Calculated properties

formula  case  functional  remark  result
Ca-Ti co-doped wurtzite GaN with 4.17% Ca and 4.17% Ti on the cation sites  fully relaxed, one Ga44Ca2Ti2N48 SQS, uniform switching through the layered hexagonal (P6_3/mmc) structure  DFT-PBEsol  not checked against measurements  polarisation switching barrier 398.3 meV per formula unit; energy of the polarization-reversed state with respect to the starting state, for a fixed dopant arrangement 2.5 meV per formula unit; ½ΔP on switching, c-axis component 131.0 μC/cm²
polar orthorhombic ZrO2 (space group 29) with cation-site Mn at 9.38% and compensating O vacancies on 4.69% of the O sublattice  zero stress, single Zr29Mn3O61 SQS, homogeneous polarization switching via the tetragonal phase  r²SCAN+rVV10  not checked against measurements; a more distorted form of the stress-free polar phase is lower; probably an upper bound; an electronic state is unsure; the tetragonal structure is no minimum here, so the path may pass by others  polarisation switching barrier 15.1 meV per formula unit
Hf0.5Zr0.5O2 (polar orthorhombic, No. 29) doped with Al and Ta on 6.25% and 6.25% of the cation sites respectively  all stresses relaxed to zero, one SQS model Hf14Zr14Al2Ta2O64, homogeneous (not domain-wall) switching with polar and spacer layers swapped  DFT (LDA)  not checked against measurements; another path to the same state is lower  polarisation switching barrier 100.1 meV per formula unit
yttrium- and titanium-doped Pca2_1 HfO2 with the two dopants on 6.25% and 3.12% of the cation sites respectively and 1.56% of the O sites vacant for charge compensation  all stresses relaxed to zero, one SQS model Hf29Y2TiO63, homogeneous (not domain-wall) switching with polar and spacer layers swapped  DFT-PBEsol  not checked against measurements; another path to the same state is lower  polarisation switching barrier 85.3 meV per formula unit
polar orthorhombic HfO2 (space group 29) with cation-site Ca at 3.12% and compensating O vacancies on 1.56% of the O sublattice  (001) film, +1% biaxial strain, Hf31CaO63 SQS cell, homogeneous polarization switching via Pbcm with O crossing the cation planes  r²SCAN+rVV10  not checked against measurements  polarisation switching barrier 167.5 meV per formula unit; energy of the polarization-reversed state with respect to the starting state, for a fixed dopant arrangement -0.1 meV per formula unit; ½ΔP on switching, c-axis component 67.5 μC/cm²
wurtzite Al0.67Sc0.33N doped with O (6.25% of anion sites), charge-compensated by cation vacancies (2.08% of cation sites)  fully relaxed, one Al31Sc16N45O3 SQS, uniform switching through the layered hexagonal (P6_3/mmc) structure  HSE06 on r²SCAN+rVV10 geometries  not checked against measurements  polarisation switching barrier 92.3 meV per formula unit
polar orthorhombic (Pca21) Hf0.5Zr0.5O2 with S on 3.12% of the anion sites  0 GPa, one Hf16Zr16O62S2 quasirandom supercell, lowest of the unconstrained ferroelectric switching paths found, 32 formula units  DFT (r2SCAN)  not checked against measurements  polarisation switching barrier 37.6 meV per formula unit
Ge-doped polar orthorhombic Hf0.5Zr0.5O2 (Pca2₁) with Ge on 6.25% of cation sites  (001) layer, -3% biaxial strain, one quasi-random Hf15Zr15Ge2O64 structure, lowest polarization-inversion path found with no constraint on the path, 32 formula units  r²SCAN+rVV10  not checked against measurements  polarisation switching barrier 22.2 meV per formula unit